Crystal; Symmetry; Case; Functional; Remark; Result
Ca2Ir2Si; C2/c; holes; r²SCAN + spin-orbit coupling; The undoped crystal's own electrons and holes change the coefficient by 10 μV/K or more up to 10²¹ per cm³ at 300 K, up to 10²¹ at 600 K and up to 10²¹ at 900 K, and the second set's often at heavier doping and lower temperature too. Those values, of which some even have their sign reversed, hang on the overlap, and on giving electrons and holes the same relaxation time. HSE06 gives these bands no gap; "thermopower at 900 K for a doping level of 1e+18 cm⁻³ -20 uV/K; thermopower at 900 K for a doping level of 1e+19 cm⁻³ -20 uV/K; thermopower at 900 K for a doping level of 1e+20 cm⁻³ -20 uV/K; thermopower at 900 K for a doping level of 1e+21 cm⁻³ -18 uV/K"
tetragonal Sr₄CaAu₂O₈; I4/mmm; -; r2SCAN; -; mean longitudinal optical phonon energy 40 meV